[r²SCAN] Ni1 Sc3 Te2 Y3 in P-62m, (0001) surface plane, Y3Ni-terminated, with Sc3Te2 beneath: work function Φ = 3.37 eV
[r2SCAN+U] O7 P2 V1 in Fdd2, (010) surface plane, O-terminated, with P beneath: local magnetic moment of the topmost V atoms = 0.71 Bohr magnetons